First-principles data

formula  case  functional  remark  lg(k/s⁻¹) at 200 °C  lg(k/s⁻¹) at 300 °C  lg(k/s⁻¹) at 400 °C
N out-diffusion at the ferromagnetic Co(0001) surface  adsorbate density 4.2 N nm⁻² (2/cell), subsurface-to-surface path of the weakest-bound atom between its lowest-energy sites, initial depth up to 2.15 Å, remaining adsorbates on the surface  rev-vdW-DF2 + harmonic transition-state theory  not checked against measurements; a lower route may have been missed  6.4  7.6  8.4